First-principles data

LDA predicts that rhombohedral AsIn4NP2 in R3m (at 8 GPa) has a computed band gap of 0.00 eV. r2SCAN gives orthorhombic B4InP5 in Imm2 a density of states within about 0.2 eV of the Fermi level of 0.037 states/eV per atom. PET-MAD-S 1.6 (machine-learned potential) predicts that NiSn in P63/mmc (+1.5% uniaxial strain along [0001]) (remark: without LO-TO splitting) has a highest zone-center phonon frequency of 246 cm⁻¹. ωB97X predicts that monoclinic Br2CdClK in P21/m (lattice fixed to that of RbCdClBr2) has a computed smallest direct gap of 8.765 eV.